Calculated properties

We ran HSE06 on an ultrathin sheet of Ge2SeTe in Pmc2_1 (2 layers) (remark: doubtful: the cells may differ in a second way, such as a distortion that only some of them made, so their differences needn't come from the stated change) and found that its calculated direct gap Eg,dir is 0.925 eV. When MgNiO3(001) in Pnma (7.3 Å film) is calculated with LDA, the WF is 6.3 eV. We ran PBEsol on a neutral Ag vacancy (site 3 of 3) in Ag6Zn6Sn in C2/m (26-atom cell) and found that its near-Fermi-level density of states (DOS, window half-width ≈ 0.4 eV) is 0.290 states/eV per atom. We ran HSE06 on the (110) surface of Tl2GeF6 in Fm-3m (6.0 Å film) and found that its calculated direct gap Eg,dir is 6.146 eV. When CoAu2Zn5 in I4/mmm is calculated with PBEsol, the lowest ω_opt(Γ) (< 0 if imaginary) is 60.50 cm⁻¹. We ran ωB97X on a neutral sulfur-on-tellurium antisite defect (S_Te) (site 3 of 3) in Mo4S3Se2Te3 in Pm (24-atom cell) and found that its calculated widest DOS gap near the Fermi level EF is 5.682 eV and its calculated gap between the highest occupied and lowest unoccupied levels is 5.682 eV. When BaSrCa4O6 in C2/m is calculated with WC (remark: doubtful: it includes the strain energy of another functional's geometry), the enthalpy of formation is -3.1 eV/atom. When the neutral fluorine interstitial (F_i) in Nb2WMoSe8 in P-6m2 (36-atom cell) is calculated with r2SCAN+D3(BJ) (remark: doubtful: the result may have an error that comes from the set-up or the analysis), the max. displacement of host atoms is 2.926 Å. We ran HSE06 on Rb2PdPtO4(010) in Amm2 (4.9 Å film) and found that its near-Fermi-level density of states (DOS, window half-width ≈ 0.2 eV) is 0.494 states/eV per atom. We ran HSE06 on the (101) surface of RbSrSb in P4/nmm (9.3 Å film) and found that its ionization potential is 3.1 eV. When Cd substituting for Ag (site 2 of 3) in Pt3Ag5 in P4/mmm (1 in 20) is calculated with r2SCAN, the lattice constant a is 2.827 Å, the length of lattice vector c is 16.49 Å, the average bond length at the dopant site (12 nearest neighbors) is 2.877 Å and the relative change in volume per atom is 0.340 %. When the (001) surface of Nb2WMo8 in C2/m (6.8 Å film) is calculated with r2SCAN+rVV10, the surface energy is 3.7 J/m2. When nickel at the cobalt position (Ni_Co) in Mo2IrCo in P4/mmm (1 in 8) is calculated with BEEF-vdW (remark: doubtful: it includes the strain energy of another functional's geometry), the ΔE_sub is -0.1 eV. When Mo2CoNi(100) in I4/mmm (7.4 Å film) is calculated with SCAN+rVV10, the near-Fermi-level density of states (DOS, window half-width ≈ 0.2 eV) is 0.794 states/eV per atom, the spin polarisation of the electronic states near the Fermi level is 11.61 % and the max. atomic spin moment ms is 1.619 μB. When MoCo8 in I4/mmm is calculated with EAM (force field) (remark: doubtful: it relaxed to a cell whose proportions differ from the given one's by over 8%), the lowest ω_opt(Γ) (< 0 if imaginary) is 122.4 cm⁻¹. We ran HSE06 on a neutral lead-on-selenium antisite defect (Pb_Se) (next to 2 Cd, 1 Pb and 3 Sn) in PbCdSn2Se4 in P-1 (32-atom cell, from the pure elements) (remark: doubtful: it includes the strain energy of another functional's geometry) and found that its formation energy is 2.4 eV. We ran PBEsol on cobalt at the nickel position (Co_Ni) (next to 3 Al, 1 Cu, 3 Ni and 4 Ti) in Ti2Ni3CuAl2 in P3m1 (1 in 12) and found that its ΔE_sub is 0.2 eV. When a neutral In-on-Mg antisite (13-fold site) in Mg6ZnIn2 in P-62m (27-atom cell, from the pure elements) is calculated with vdW-DF2 (remark: doubtful: it includes the strain energy of another functional's geometry), the formation energy is 0.6 eV. When the neutral copper interstitial (Cu_i) in ScGeSbTe4 in Cm (42-atom cell, from the pure elements) is calculated with vdW-DF-cx (remark: doubtful: it includes the strain energy of another functional's geometry), the formation energy is 0.2 eV. We ran PET-OMat-S (machine-learned potential) on Y2Rh3Si in P6_3/mmc and found that its Hill-averaged shear modulus GH is 52.44 GPa, its E_Hill is 139.3 GPa, its stiffness matrix element C11 is 224.8 GPa, its stiffness matrix element C12 is 69.21 GPa, its stiffness matrix element C13 is 99.30 GPa and its stiffness matrix element C33 is 232.3 GPa. We ran HISS+SOC on CaYAuSn(110) in F-43m (7.8 Å film) (remark: doubtful: it includes the strain energy of another functional's geometry) and found that its surface energy is 0.7 J/m2. We ran TM on the (100) surface of Ge2Si3 in C2/c (8.7 Å film, hydrogen-capped) (remark: doubtful: it includes the strain energy of another functional's geometry) and found that its excess energy per unit surface area vs. the bulk and free H2 molecules is 0.331 J/m2. We ran HSE06 on the (0001) surface of Ta2W5 in R-3m (6.4 Å film) and found that its WF is 4.3 eV. When InAl3AsSb3 in Cm is calculated with LDA, the calculated electronic band gap is 0.3 eV.